Q: What does r2SCAN meta-GGA give for a magnesium-on-boron substitution next to a magnesium-on-boron substitution in hexagonal boron nitride (experimental lattice constants, q = -2)?
A: The Bader charge on a single B atom at 3.5 Å from the defect centre is 2.21 e, the Bader charge on a single N atom at 3.6 Å from the defect centre is -2.21 e and the Bader charge on a single B atom at 3.9 Å from the defect centre is 2.21 e.

Task: estimate the HSE06 on r²SCAN+rVV10 geometries result for ZB GaN containing 4.17% lithium and 4.17% tantalum (cation basis) (unstressed, disorder represented by a single Ga44Li2Ta2N48 quasirandom cell) (remark: this method missed its lab check).
Answer: calculated band-gap energy (counting any defect levels) 1.70 eV

Q: What does r²SCAN on r²SCAN+rVV10 geometries give for a surface Co atom (bonded to 9 Co, and to 2 C of the adsorbate; 0.1 Å above the adsorbate-free surface's top heavy atom; one of 3 alike) beside intact adsorbed thiophene on clean Co(0001) (areal coverage of 1.19 per square nanometer) (remark: at best metastable, as a reacted form is lower)?
A: The initial-state Bader charge of Co (no core hole) is 0.09 e, the QTAIM charge of Co in the presence of the core hole, including the hole's charge is -0.01 e, the Co local magnetic moment (spin part, ground state) is 1.46 μB, the Co atomic spin moment (core-hole state) is 0.32 μB and the peak-to-peak variation of the initial-state cobalt 2p3/2 shift among like atoms is 0.16 eV.

Task: estimate the r2SCAN meta-GGA result for CdTe [F-43m] (in shear on (001) along [100], other stresses relaxed) (remark: not checked against measurements).
Answer: engineering shear strain at peak shear stress 26.9 %

Task: estimate the HSE06 hybrid DFT result for V_As defect in the interface region of Al2O3 on In0.5Ga0.5As(110) (interface 2, lower (110) surface of In0.5Ga0.5As adjoining Al2O3: site 9.1 Å within In0.5Ga0.5As, bonded to 2 Ga + 2 In) (remark: one site in one model; one charge is only metastable; this method missed its lab check; includes rebonding).
Answer: trap energy ET − Ev in In0.5Ga0.5As band-edge reference, vertical transition -1 → -2 1.37 eV, E(q = -2, geometry of q = -1) − E(q = -2, relaxed geometry) 0.17 eV and ΔQ = (Σ mi ΔR_i²)^½ between charge states -1 and -2 15.4 amu^½ Å

Task: estimate the DFT (PBEsol) result for Mn substituting for Si at the coincidence interface of C54 TiSi2(001) with Ta-terminated WC-type TaN(0001) (one solute atom per 1.38 nm², matched at 7:19 surface cells, rotated by 4.2°, TaN strained by -1.2% and -1.8%, with a the shortest axis and c the longest) (remark: the same calculation in r2SCAN missed its lab check; an idealized interface, with no sites tried inside the TaN; may depend strongly on the coverage; the conductor would break within itself first).
Answer: Rice-Wang ΔW_sep per solute, solute retained on the cleaved TaN surface (< 0 embrittling) 1.84 eV

Task: estimate the TASK result for an N vacancy near the interface of Si3N4 on GaN(1-100) (0.5 Å into the GaN from interface 2, at a site bonded to 3 Ga + 1 Si) (remark: one site in one model; includes a wider rearrangement of the stack; involves a charge at which the stack's own anions bond to each other; not converged with the cell's size; the same calculation in HSE06 missed its lab check).
Answer: effective U for charge state +2 -1.24 eV

Task: estimate the rev-vdW-DF2 result for adsorbed Al atom on Al-precovered Ru(0001), precoverage 13.8 × 10¹⁴ cm⁻² (in-plane cell area 1.02 nm²) (remark: the surface itself rearranges).
Answer: minimum Al(ads)-Al(surf) bond distance 2.59 Å and nearest surface Ru distance from adsorbate Al 2.60 Å

Q: What does r²SCAN+rVV10 give for a loss peak (mostly the O-H stretch of hydrogen-bonded OH bonded to Si) in the infrared difference spectrum (after less before, reacting groups only, field normal to the surface, 20 cm-1 line width) of the step O-H* + HfCl4 → O-HfCl3* + HCl on β-Si3N4(0001) with 6.0 OH and 6.0 NH per nm² (1.5 nm² cell) (remark: not checked against measurements; the product may have lower forms)?
A: The IIR lost per cell (one line of equal height) is 14 km/mol.

Q: What does r²SCAN on HSE06 geometries give for a substitutional sulfur impurity next to a substitutional magnesium impurity in diamond (carbon) (charge -1, spin 1/2, about Cs symmetry, nucleus: C with 3 C at 1.47 to 1.52 Å and 1 Mg at 1.80 Å, 2.61 Å from the atom with the most spin) (remark: this charge is never the stable one; probably depends on the cell's size; in a test radical the isotropic part was over 25% off the all-electron value)?
A: The isotropic ¹³C hyperfine coupling constant is 22.8 MHz and the axial component b of the carbon-13 hyperfine tensor (A∥ = a + 2b) is 2.07 MHz.

Q: What does HSE06 on r²SCAN geometries give for a Ga atom (neighbours O at 1.82, 1.82, 1.85 and 1.95 Å; nearest metal In at 3.04 Å; 3.04 Å from the defect) at interstitial H (charge +1; as a hydroxyl; nearest metals In at 2.5 Å, In at 2.5 Å, In at 2.6 Å, In at 2.9 Å and Ga at 3.0 Å) in amorphous InGaO_x (In/Ga = 2/1) (remark: such values missed their lab check; a learned potential made the glass)?
A: The ⁷¹Ga quadrupole coupling C_Q (eQV_zz/h) is -26.7 MHz and the asymmetry parameter η of the electric field gradient tensor is 0.70.

Q: What does TASK on r²SCAN geometries give for F-43m InSb containing 4.5×10²⁰ cm⁻³ of Hg_In defects (3.12% of In sites) (neutral dopants in a periodic supercell, lattice constants fixed at the undoped r2SCAN+rVV10 values, without SOC) (remark: the same calculation in HSE06 missed its lab check)?
A: The calculated dopant-induced band-gap change ΔEg between host-derived band edges is -0.065 eV.

Q: What does r2SCAN meta-GGA give for interstitial B at the Σ9 (221)[1-10] symmetric tilt grain boundary in CsCl-type NiAl (one B atom per 0.25 nm² of boundary, pulled along its normal at 0 K with the lateral lattice held, 56-site bicrystal 4.0 Å across at its narrowest with boundaries 14 Å apart, strain counted from the clean bicrystal's length) (remark: a lower structure of the boundary may exist; a rearranged structure's, as it gave way in part first, so it may depend much on the loading steps)?
A: The distance between the Al-Ni neighbours that the load stretches most (at the highest stress) is 4.72 Å, the radius of the largest void at peak stress, measured to the nearest nucleus is 2.5 Å and the maximum interatomic lateral slip at the point of maximum stress is 1.8 Å.

Q: What does HISS give for a selenium-on-oxygen substitution in monoclinic zirconium dioxide [P21/c] (on O bonded to 3 Zr at 2.09 Å on average, magnetization 0 μB per cell at charge 0 and 1 μB per cell at charge -1) (remark: such values missed their lab check)?
A: The Franck–Condon energy EFC in final charge state 0, from the ground-state geometry of initial charge state -1 is 0.93 eV, the mean number of phonons emitted (Huang–Rhys factor) on relaxing in charge state 0 from the charge -1 geometry is 19, the effective phonon energy ħΩ in charge state 0, along the 0/-1 configuration coordinate is 41 meV and the effective phonon energy ħΩ in charge state -1, along the 0/-1 configuration coordinate is 37 meV.

Q: What does r2SCAN meta-GGA give for an In atom (bonded to 5 O; 3.73 Å from the defect) at an O vacancy (charge 0; the missing O was bonded to 1 In and 2 Ga; nearest metals In at 1.3 Å, Ga at 1.6 Å, In at 3.5 Å, Ga at 3.5 Å and Ga at 3.5 Å) in amorphous InGaO_x (In/Ga = 1/1) (remark: not checked against measurements; a learned potential made the glass; includes a lasting rearrangement of the glass; with the core hole its sign may differ)?
A: The initial-state chemical shift of the In 1s binding energy from its mean in the defect-free film is 0.16 eV and the In 1s binding energy shift without final-state effects, relative to the same atom in the absence of the defect is 0.12 eV.

Task: estimate the DD-RSH-CAM result for an iridium-on-gallium substitution in cubic gallium phosphide (remark: a charge may not be stable).
Answer: highest stable charge state 2 e